Calculated properties

[hybrid DFT (HSE06)] α-Al2O3, (Vac_O–Y_Al) defect complex, charge -1, spin 1/2, about C1 symmetry, nucleus: O with 4 Al at 1.84 to 2.07 Å, 3.19 Å from the atom with the most spin: ¹⁷O isotropic hyperfine coupling constant = -51.4 MHz, ¹⁷O dipolar hyperfine coupling T (A∥ = a_iso + 2T) = -6.03 MHz, ¹⁷O NQCC = 2.48 MHz, quadrupole asymmetry parameter = 0.51, atomic spin population (Voronoi partitioning) = 0.053 electrons, Ns↑ − Ns↓ in the atom's PAW sphere = 0.006 electrons
[hybrid DFT (HSE06)] tetragonal SrTiO3 (I4/mcm), vanadium (V, which isn't a vacancy) on Ti's site, charge -1, spin 1, about C1 symmetry, nucleus: O with 1 Ti at 1.92 Å, 1 V at 1.97 Å and 3 Sr at 2.66 to 2.84 Å, 1.97 Å from the atom with the most spin (remark: some of the distortion may be the host's own): ¹⁷O isotropic hyperfine coupling constant = 3.55 MHz, ¹⁷O dipolar hyperfine coupling T (A∥ = a_iso + 2T) = -1.46 MHz, ¹⁷O NQCC = -1.34 MHz, quadrupole asymmetry parameter = 0.65, atomic spin population (Voronoi partitioning) = 0.009 electrons, Ns↑ − Ns↓ in the atom's PAW sphere = -0.001 electrons
[DD-PBE0 on HSE06 geometries] m-O2Zr, (La_Zr–C_O) defect complex, charge 0, spin 1/2, on the O site with 4 Zr at a mean 2.21 Å, about C1 symmetry, nucleus: O with 3 Zr at 2.03 to 2.16 Å, 4.55 Å from the atom with the most spin: ¹⁷O isotropic hyperfine coupling constant = -11.5 MHz, ¹⁷O dipolar hyperfine coupling T (A∥ = a_iso + 2T) = -2.41 MHz, ¹⁷O NQCC = -0.85 MHz, atomic spin population (Voronoi partitioning) = 0.014 electrons
[r2SCAN on HSE06 geometries] m-HfO2, (S_O–C_O) defect complex, charge +1, spin 1/2, on the O site with 3 Hf at a mean 2.08 Å and the O site with 3 Hf at a mean 2.08 Å, about C1 symmetry, nucleus: O with 3 Hf at 2.04 to 2.27 Å, 2.71 Å from the atom with the most spin (remark: in a test radical the isotropic part was over 25% off the all-electron value): ¹⁷O isotropic hyperfine coupling constant = -9.52 MHz, ¹⁷O dipolar hyperfine coupling T (A∥ = a_iso + 2T) = -5.58 MHz
[PBEsol on HSE06 geometries] MgO, (Vac_O–Li_Mg) defect complex, charge 0, spin 1/2, about C4v symmetry, nucleus: O with 6 Mg at 2.09 to 2.11 Å, 6.33 Å from the atom with the most spin, mean of 4 alike: ¹⁷O isotropic hyperfine coupling constant = -1.99 MHz, ¹⁷O dipolar hyperfine coupling T (A∥ = a_iso + 2T) = -0.13 MHz, ¹⁷O NQCC = -0.08 MHz, atomic spin population (Voronoi partitioning) = 0.001 electrons
[PBEsol on HSE06 geometries] monoclinic Ga2O3, (Fe_Ga–Al_Ga) defect complex, charge +1, spin 2, on the Ga site with 6 O at a mean 2.00 Å and the Ga site with 6 O at a mean 2.00 Å, about C1 symmetry, nucleus: O with 2 Ga at 1.87 to 1.99 Å, 1 Al at 1.97 Å and 1 Fe at 2.18 Å, 2.18 Å from the atom with the most spin (remark: the ground state is unsure): ¹⁷O isotropic hyperfine coupling constant = -12.1 MHz, ¹⁷O dipolar hyperfine coupling T (A∥ = a_iso + 2T) = -4.05 MHz, ¹⁷O NQCC = -2.46 MHz, atomic spin population (Voronoi partitioning) = 0.098 electrons
[hybrid DFT (HSE06)] hexagonal La2O3, Sc_La defect, charge +1, spin 1/2, about Cs symmetry, nucleus: O with 4 La at 2.38 to 2.46 Å, 3.0 Å from the atom with the most spin, mean of 2 alike: ¹⁷O isotropic hyperfine coupling constant = -2.32 MHz, ¹⁷O dipolar hyperfine coupling T (A∥ = a_iso + 2T) = -3.69 MHz, ¹⁷O NQCC = -0.70 MHz, quadrupole asymmetry parameter = 0.27, atomic spin population (Voronoi partitioning) = 0.019 electrons, atomic p spin population ρp (PAW sphere) = 0.018 electrons
[PBEsol on HSE06 geometries] OZn, Pd_Zn defect, charge +1, spin 3/2, about C3v symmetry, nucleus: O with 4 Zn at 1.96 to 1.97 Å, 5.0 Å from the atom with the most spin, mean of 3 alike: ¹⁷O isotropic hyperfine coupling constant = -0.98 MHz, ¹⁷O dipolar hyperfine coupling T (A∥ = a_iso + 2T) = -0.64 MHz, ¹⁷O NQCC = -0.21 MHz, atomic spin population (Voronoi partitioning) = 0.011 electrons
[r2SCAN on HSE06 geometries] cubic O3Y2 (Ia-3, cubic), Hf_Y defect, charge 0, spin 1/2, on the Y site with 6 O at a mean 2.28 Å, about C1 symmetry, nucleus: O with 4 Y at 2.22 to 2.29 Å, 2.24 Å from the atom with the most spin (remark: in a test radical the isotropic part was over 25% off the all-electron value): ¹⁷O isotropic hyperfine coupling constant = -17.5 MHz, ¹⁷O dipolar hyperfine coupling T (A∥ = a_iso + 2T) = -3.93 MHz
[DD-PBE0 on HSE06 geometries] HfZrO4 (Pc), C on O's site next to Y on Hf's site, polar orthorhombic phase, Hf and Zr in alternate (001) planes, charge 0, spin 1/2, on the O site with 2 Hf and 2 Zr at a mean 2.19 Å, about C1 symmetry, nucleus: O with 2 Zr at 2.03 to 2.17 Å and 1 Hf at 2.11 Å, 2.69 Å from the atom with the most spin (remark: this charge is never the stable one): ¹⁷O isotropic hyperfine coupling constant = -11.7 MHz, ¹⁷O dipolar hyperfine coupling T (A∥ = a_iso + 2T) = -5.18 MHz, ¹⁷O NQCC = 1.40 MHz, atomic spin population (Voronoi partitioning) = 0.036 electrons
[r2SCAN on HSE06 geometries] α-quartz O2Si (P3221, trigonal), (S_O–B_Si) defect complex, charge +2, spin 1/2, about C1 symmetry, nucleus: O with 1 B at 1.33 Å and 1 Si at 1.65 Å, 2.96 Å from the atom with the most spin (remark: in a test radical the isotropic part was over 25% off the all-electron value): ¹⁷O isotropic hyperfine coupling constant = -9.63 MHz, ¹⁷O dipolar hyperfine coupling T (A∥ = a_iso + 2T) = -3.42 MHz
[hybrid DFT (HSE06)] HfSiO4 (I41/amd), Al on Si's site next to P on Si's site, charge -1, spin 1/2, about C1 symmetry, nucleus: O with 1 P at 1.60 Å and 2 Hf at 2.24 to 2.27 Å, 1.6 Å from the atom with the most spin (remark: this charge is never the stable one): ¹⁷O isotropic hyperfine coupling constant = -15.4 MHz, ¹⁷O dipolar hyperfine coupling T (A∥ = a_iso + 2T) = -3.88 MHz, ¹⁷O NQCC = -5.97 MHz, quadrupole asymmetry parameter = 0.40, atomic spin population (Voronoi partitioning) = 0.023 electrons, Ns↑ − Ns↓ in the atom's PAW sphere = 0.002 electrons
[hybrid DFT (HSE06)] tetragonal rutile O2Sn, (Al_Sn–Al_Sn) defect complex, charge 0, spin 1, about C1 symmetry, nucleus: O with 2 Al at 2.12 to 2.17 Å and 1 Sn at 2.21 Å, with the most spin: ¹⁷O isotropic hyperfine coupling constant = -26.2 MHz, ¹⁷O dipolar hyperfine coupling T (A∥ = a_iso + 2T) = -66.6 MHz, ¹⁷O NQCC = -13.9 MHz, quadrupole asymmetry parameter = 0.10, atomic spin population (Voronoi partitioning) = 0.920 electrons, Ns↑ − Ns↓ in the atom's PAW sphere = 0.013 electrons